First-principles data

Formula & Space group & System & Method & Remark & Result \\
\hline
Ga₅ScB₂N₈ & No. 156 & - & PBEsol & - & hole mass (harmonic mean over directions) 0.691 m_e \\
Ag₆RbCsTe₄ & No. 12 & ε_[001] = -1.6%, uniaxial & HSE06 & doubtful: the result may have an error that comes from the set-up or the analysis & hole mass (harmonic mean over directions) 0.622 m_e \\
CF₅NS₂ & No. 2 & - & rev-vdW-DF2 & doubtful & hole mass (harmonic mean over directions) 5.989 m_e \\
Na₂SiMoN₄ & No. 82 & +3% (001) biaxial strain & vdW-DF-C09 & - & hole mass (harmonic mean over directions) 1.611 m_e; energy relative to the unstrained cell 7.910 meV/atom; mean in-plane stress, positive in tension 3.135 GPa \\
Li2CdSiSe2Te2 & Fmm2 & - & WC & doubtful & hole mass (harmonic mean over directions) 0.656 m_e \\
C₄H₈N₃O₄P & No. 1 & - & r2SCAN+D3(BJ) & doubtful & hole mass (harmonic mean over directions) 4.809 m_e \\
SbI₃Cl₈ & No. 2 & - & LDA & doubtful & hole mass (harmonic mean over directions) 1.771 m_e \\
willemite-II Si3N4 & I-43d & +1.5% biaxial strain in the (001) plane & r2SCAN & doubtful & hole mass (harmonic mean over directions) 1.337 m_e \\
Cu2Bi2ZrO4SeS & Cmcm & - & PBEsol & doubtful & hole mass (harmonic mean over directions) 0.686 m_e \\
SnWO5 & C2 & - & PBEsol & - & hole mass (harmonic mean over directions) 2.990 m_e \\
C₄H₁₀Se & No. 4 & - & mTASK & - & hole mass (harmonic mean over directions) 5.831 m_e \\
Sn₂MgSrO₆ & No. 146 & in the MgCdSn₂O₆ lattice & MS1 & doubtful & hole mass (harmonic mean over directions) 3.000 m_e \\
Ba2SeH2 & I4/mmm & -1.6% uniaxial strain along [100] & r2SCAN & doubtful: two programs disagree under PBEsol & hole mass (harmonic mean over directions) 2.069 m_e \\
PbBa₄Br₁₀ & No. 87 & - & PBEsol & doubtful & hole mass (harmonic mean over directions) 0.952 m_e \\
AgCNTe & No. 58 & - & PBEsol & - & hole mass (harmonic mean over directions) 0.414 m_e; median energy of the optical transitions 4.835 eV \\
C₃H₉ClSi & No. 11 & under 1 GPa & r2SCAN+D3(BJ) & doubtful & hole mass (harmonic mean over directions) 1.724 m_e \\
C₅H₈BrIN₂OTe & No. 2 & - & r2SCAN+D3(BJ) & doubtful & hole mass (harmonic mean over directions) 3.373 m_e \\
AlGa4NP4 & P1 & -0.8% biaxial strain in the (001) plane & r2SCAN & - & hole mass (harmonic mean over directions) 0.355 m_e; energy relative to the unstrained cell 1.466 meV/atom; mean in-plane stress, positive in tension -1.621 GPa \\
Ba₃As₂P & No. 189 & - & r2SCAN & doubtful & hole mass (harmonic mean over directions) 0.772 m_e \\
ThLi₂As₂ & No. 164 & - & PBEsol & - & hole mass (harmonic mean over directions) 0.411 m_e; shear modulus (Hill average) 35.78 GPa; Young's modulus (Hill average) 88.37 GPa; elastic constant C11 114.3 GPa; elastic constant C12 27.11 GPa \\
Mg4Ge3Se5Te2 & R3m & -3% biaxial strain in the (0001) plane & mBEEF & - & hole mass (harmonic mean over directions) 1.327 m_e \\
Mn₃BeTe₄ & No. 115 & - & PBEsol & doubtful & hole mass (harmonic mean over directions) 0.694 m_e \\
ilmenite-type SnZnO₃ & - & ε_[0001] = -1%, uniaxial & PBEsol & - & hole mass (harmonic mean over directions) 2.602 m_e; energy relative to the unstrained cell 0.669 meV/atom; uniaxial stress, positive in tension -1.683 GPa \\
Sn₂Be₂P₃As & No. 5 & - & rVV10 & - & hole mass (harmonic mean over directions) 0.197 m_e \\
Al₃Ga₂BAs₆ & No. 8 & +2.4% (010) biaxial strain & r2SCAN & - & hole mass (harmonic mean over directions) 0.180 m_e; energy relative to the unstrained cell 13.59 meV/atom; mean in-plane stress, positive in tension 4.125 GPa \\
Gd2S3-type Y₂O₃ & - & +1.6% (001) biaxial strain & PBEsol & doubtful & hole mass (harmonic mean over directions) 1.227 m_e \\
Pb2CaB6O12 & R-3 & - & WC & - & hole mass (harmonic mean over directions) 1.737 m_e \\
NaCd2InS4 & Cm & - & PBEsol & doubtful & hole mass (harmonic mean over directions) 0.646 m_e \\
ordered Sn₀.₅Si₀.₅O₂ & No. 149 & -3% (0001) biaxial strain & PBEsol & - & hole mass (harmonic mean over directions) 1.029 m_e; energy relative to the unstrained cell 8.597 meV/atom; mean in-plane stress, positive in tension -1.997 GPa \\
thiourea (CH4N2S) phase VI & Pnma & at 3 GPa & rVV10 & - & hole mass (harmonic mean over directions) 1.661 m_e \\
GaInCu₂S₄ & No. 121 & under 1.5 GPa & TASK & - & hole mass (harmonic mean over directions) 0.535 m_e \\
PdCs₂O₂ & No. 71 & in the Rb₂PdO₂ lattice & LMBJ & - & hole mass (harmonic mean over directions) 1.448 m_e \\